Simulation summary

At the DFT (PBEsol) level, Ba4BiO6 (R-3c) (+2.4% biaxial strain in the (10-10) plane, other dimensions held) shows an electronic density of states near the Fermi level (within about 0.4 eV) of 0.235 states/eV per atom, a strain energy of 11.98 meV atom⁻¹ and a direction-averaged in-plane stress σ_ip (positive for tension) of 4.037 GPa. At the r2SCAN+D3(BJ) level, gamma-InSe (R3m) shows a ΔE_f of -0.7 eV per atom. In the lab, it shows a formation enthalpy of -118 kJ/mol (rhombohedral, 298 K). According to rVV10+SOC, CsOsBr6 (R-3m) has a maximum atom-resolved spin moment of 1.722 μB and a maximum on-site orbital magnetic moment (absolute value) of 0.011 μB. At the DFT (r2SCAN) level, SnTe2 (Pa-3) (-3% biaxial strain in the (111) plane) shows a length of lattice vector a of 7.571 Å, a crystal density of 5.744 g/cm³, an avg. NN distance r_NN of 2.904 Å, a smallest first-neighbour distance of tin of 3.142 Å, a distance from Sn to its farthest first-shell neighbor of 3.220 Å and a relative change in the (111) interplanar spacing of 4.634 %.